With PBEsol, we obtain for Cs2IrCl4Br2(100) [I4/mmm] (7.4 Å thick film) a surface energy of 0.1 J/m².